| compound | space group | case | functional | calculated E<sub>g</sub> [eV] |
|---|---|---|---|---|
| tetragonal Ag<sub>2</sub>CdGeSe<sub>4</sub> | I-4 | - | hybrid DFT (HSE06) | 1.17 |
| cubic ZrTi<sub>3</sub>N<sub>4</sub> | Pm-3m | - | DFT (r2SCAN) | 0.00 |
| cubic Ir<sub>31</sub>Cu | Pm-3m | spin-restricted | DFT (r2SCAN) | 0.00 |
| monoclinic InAl<sub>2</sub>P<sub>3</sub> | Cc | - | hybrid DFT (HSE06) | 2.31 |
| mayenite electride (Ca<sub>6</sub>Al<sub>7</sub>O<sub>16</sub>) | - | - | hybrid DFT (HSE06) | 0.00 |
| Sc5Pb3 | P63/mcm | no spin | r2SCAN+rVV10 | 0.00 |
| orthorhombic Rb<sub>2</sub>NiAs<sub>2</sub> | Cmcm | - | r2SCANh | 1.25 |
| monoclinic In<sub>3</sub>AsSe<sub>3</sub> | Cm | - | hybrid DFT (HSE06) | 0.91 |
| rhombohedral Zn<sub>8</sub>Al<sub>15</sub>RhO<sub>32</sub> | R-3m | - | r2SCANh | 4.49 |
| monoclinic Ag<sub>8</sub>In<sub>8</sub>OTe<sub>15</sub> | C2 | - | DFT (r2SCAN) | 0.34 |
| monoclinic Zr<sub>5</sub>S<sub>2</sub> | C2/c | - | DFT (r2SCAN) | 0.00 |
| trigonal NaVTeO<sub>6</sub> | P-31c | - | DFT (r2SCAN) | 1.88 |
| orthorhombic Al<sub>16</sub>Ti<sub>7</sub>TcO<sub>40</sub> | Fmm2 | - | hybrid DFT (HSE06) | 3.02 |
| rhombohedral Bi<sub>2</sub>InSe<sub>4</sub> | R-3m | - | optB88-vdW | 0.00 |
| orthorhombic Ba<sub>5</sub>Ga<sub>4</sub>Se<sub>10</sub> | Cmme | - | DFT (r2SCAN) | 1.04 |
| monoclinic Na<sub>6</sub>MgAl<sub>4</sub>Si<sub>13</sub>O<sub>36</sub> | C2 | - | hybrid DFT (HSE06) | 7.18 |